monoclinic HfO2 [P21/c], Re on Hf's site, net spin 1 μB at charge -4 and 0 μB at charge -5
functional: HSE06 hybrid DFT
remark: an unsure charge correction
ΔQ (-4/-5): 2.35 amu^½ Å
peak atomic displacement for the -4/-5 charge-state pair: 0.13 Å